Calculated properties

| Formula | Symmetry | Case | Functional | Remark | Result |
|---|---|---|---|---|---|
| NiAl (nickel monoaluminide) | Pm-3m | Re solute, chemical potentials bounded by the elemental phases or spontaneous vacancy formation, competing compounds not considered | RPBE on r2SCAN geometries | the same calculation in r2SCAN missed its lab check; this route is in doubt | equilibrium Ea for Al-vacancy-assisted diffusion from the ground-state site, Ni-rich 2.42 eV; equilibrium Ea for Al-vacancy-assisted diffusion from the ground-state site, Al-rich 5.48 eV |
| N on O's site near the interface of amorphous Al2O3 on amorphous InGaZn4O7 | - | 2.3 Å into the amorphous Al2O3 from interface 1, at a site bonded to 4 Al, Fermi level at the VBM of amorphous InGaZn4O7, against N2 molecules and O2 molecules | HSE | one site in one model; includes a wider rearrangement of the stack; not converged with the cell's size; its depth differs with its charge; not checked against measurements | formation energy of the +2 charge state 2.23 eV |
| interstitial H in amorphous In-Ga oxide (In:Ga = 2:1) | - | mean over samples | HSE06 (relaxed in HSE06) + transition-state theory with r2SCAN prefactors | a learned potential made the glass; the activation energy is too high, to judge by measurements | log D (base 10, D in cm²/s) for the +1 charge state at 100 °C -18.4 |
| α-cristobalite SiO2(101) with 4.9 single silanols per nm² | - | band of the C-H stretch of CH bonded to two C and Ru (mixed with the antisymmetric C-H stretch of CH3 bonded to C; one mode per cell) at the reacting site after the step O-H* + Ru(EtCp)(dmpd) → O-Ru(dmpd)* + EtCpH (dmpd = 2,4-dimethylpentadienyl), 1.6 nm² cell | r2SCAN+rVV10 | such values missed their lab check in r2SCAN+rVV10; the product may have lower forms | harmonic vibrational frequency 3114 1/cm; fundamental frequency in the Morse oscillator model 2985 1/cm; harmonic wavenumber with deuterium substituted for hydrogen 2306 1/cm |
| zinc blende ZnO co-doped with 4.17% Li and 4.17% B on the cation sites | - | stress-free, Zn44Li2B2O48 SQS supercell, one configuration | r2SCAN+rVV10 | not checked against measurements | energy difference from the wurtzite phase, E − E_wurtzite 19.2 meV per formula unit |
| a-Ga-Zn-O (cation ratio Ga:Zn = 1:5) | - | Zn atom (with a share of the trapped electrons; neighbours O at 1.94, 2.10 and 2.13 Å; nearest metal Zn at 2.38 Å; 1.65 Å from the defect) at an O vacancy (charge 0; the missing O was bonded to 4 Zn; nearest metals Zn at 1.6 Å, Zn at 1.7 Å, Zn at 1.9 Å, Zn at 2.4 Å and Zn at 3.1 Å) | r²SCAN | not checked against measurements; a learned potential made the glass; with the core hole its sign may differ | Zn 1s BE shift (initial state only) vs. mean Zn BE of the defect-free film 0.52 eV; Zn 1s BE shift (initial state only, same atom, defective minus pristine) 0.52 eV |
| clean Si-Co-Si trilayer-terminated CoSi2(111) | - | Al atom (in AlCl2; bonded to 2 Cl, and to Co of the surface) of reacted AlMeCl2 (split into AlCl2 (on Co) and CH3 (on Si)), adsorption density 0.91 nm⁻² | r2SCAN ΔSCF on r2SCAN+rVV10 geometries | not checked against measurements; other products may be lower | core-level Al 2p3/2 binding-energy shift (relative to Al bonded to C and 2 Cl in gaseous AlMeCl2, after adding the adsorbate-free surface's work function) -2.71 eV; initial-state part of the Al 2p3/2 shift (relative to Al bonded to C and 2 Cl in gaseous AlMeCl2, after adding the adsorbate-free surface's work function) 0.30 eV; final-state (screening) part of the Al 2p3/2 shift (relative to Al bonded to C and 2 Cl in gaseous AlMeCl2, after adding the adsorbate-free surface's work function) -3.01 eV |
| anatase titanium dioxide | - | Bi_Ti center, charge -1, atom: O with 2 Ti at 1.91 to 1.95 Å and 1 Bi at 2.30 Å, 2.3 Å from the defect | r2SCAN ΔSCF | such values missed their lab check | O 1s binding energy shift with respect to the pristine bulk -0.43 eV; O 1s initial-state CLS vs. defect-free bulk -0.28 eV; screening contribution to the O 1s binding-energy shift with respect to the pristine crystal -0.15 eV |
| gaseous Ni(MeCp)F | - | name: fluoro(methylcyclopentadienyl)nickel | G0W0@ωB97X-D3(BJ)//ωB97X-D3(BJ) | not checked against measurements | binding energy of occupied level 31, counted from the highest, with levels of like energy grouped 33.6 eV |
| second transition state in the aqueous cleavage of the Ge-O bond of Ge(GeH3)3-OGeH3 (a cluster model of germanium's native oxide) by acid hydrolysis with H3O⁺ | - | 3 further explicit waters, etchant at 1 mol/L, associative path; at this point: Ge-O breaks and H transfer | B3LYP-D4/C-PCM | - | length of the Ge–O bond to the leaving group 2.734 Å; unsigned wavenumber of the imaginary mode 470 1/cm |
| O vacancy near the interface of SiO2 on the polar faces of Al0.25Ga0.75N | - | 5.9 Å into the amorphous SiO2 from interface 1, the metal face, (0001), of Al0.25Ga0.75N against SiO2, total charge 0, reaction: among the atoms of Si-Si + H2, a step that breaks H-H and forms Si-H and Si-H | HISS | one path at one site in one model; may include a change elsewhere in the stack; the reactants have a lower arrangement; not checked against measurements | ΔE = E_final − E_initial -3.28 eV |
| Si vacancy with 4 added H atoms near the Si2N2O/Si(001) interface | - | at a depth of 3.5 Å in the Si from interface 1 | r²SCAN | one site in one model; a broken-symmetry spin state; not checked against measurements | binding energy (positive if bound) relative to 4 separate atoms of interstitial H 8.4 Å into the Si (Fermi level at the VBM of Si) 7.69 eV; binding energy (positive if bound) relative to 4 separate atoms of interstitial H 8.4 Å into the Si (Fermi level at mid-gap of Si) 9.21 eV |
| SiH2Cl2(ads) → SiH2Cl(ads) + Cl(ads) on C54 TiSi2(111) (Si termination, CH3CH(CH3)O precoverage 4.4 nm⁻²) | - | 1.36 nm² of surface per periodic cell | rev-vdW-DF2 | this method missed its lab check on clean surfaces' barriers; the layer has a lower arrangement that the search missed; the surface itself rearranges; counts from the reactant's rearranged layer; the top may be too high, as its layer is in a higher form than the reactant's; the search may have missed a lower arrangement of the layer; getting through the layer probably has a higher barrier | transition-state energy relative to the gas-phase reactant 0.99 eV |
| H-covered C(110) diamond | - | reaction H* + H* → H2(g) (recombinative desorption) at two bonded surface atoms (C-H and C-H), cell cross-section 1.07 nm² parallel to the surface | r2SCAN+rVV10 | its electronic state is in doubt; the saddle may be that of another motion | zero-point correction to the activation barrier -0.35 eV |
| β-Si3N4(0001) with 6.0 NH2 and 6.0 NH per nm² | - | band of the bend of NH bonded to two Si (the higher in wavenumber of 2 such; 3 modes per cell) at the reacting site before the step N-H* + HfBr4 → N-HfBr3* + HBr, 1.5 nm² cell | GGA-PBEsol | not checked against measurements | surface-normal component of the infrared intensity per cell 30 km/mol |
| polar orthorhombic (Pca21) Hf0.5Zr0.5O2 with Sc on 12.5% of the cation sites and W on 6.25% of the cation sites | - | stress-free, single Hf13Zr13Sc4W2O64 special quasirandom structure, collective polarization reversal through the nonpolar tetragonal intermediate | DFT-LDA | the same calculation in r2SCAN+rVV10 missed its lab check; the tetragonal structure is distorted; real films switch at far lower fields | Ec (intrinsic, max. path slope, forward) 13.9 MV/cm; intrinsic coercive field from max. dE/dP along the path, backward switching 11.7 MV/cm |